Within revPBE, tetragonal Zn$_2$SeS [P$\bar{4}$m2] is found to have an energy of mixing from ZnS and ZnSe in the F-43m structure of 10.31 meV/atom.
cubic Zn$_4$SeS$_3$ [P$\bar{4}$3m] was studied in MS2 (remark: doubtful: it includes the strain energy of another functional's geometry), where its energy of mixing from ZnS and ZnSe in the F-43m structure equals 6.430 meV/atom.
cubic Zn$_4$Se$_3$S [P$\bar{4}$3m] was studied in PW91 (remark: doubtful: it includes the strain energy of another functional's geometry), where its energy of mixing from ZnS and ZnSe in the F-43m structure equals 8.372 meV/atom.